Simulation summary

Calculations on Y2InO (R-3m, No. 166) with LDA yield a computed electronic band gap of 0.00 eV. Calculations on LiBSe2 (I-42d, No. 122) with HSE03 yield a computed electronic band gap of 2.64 eV. With RS-DDH, we obtain for AlNbO4 (P21/c) a computed electronic band gap of 3.65 eV. Calculations on Hg4S2SeTe (R3m, No. 160) with HSE06 yield a computed electronic band gap of 0.00 eV.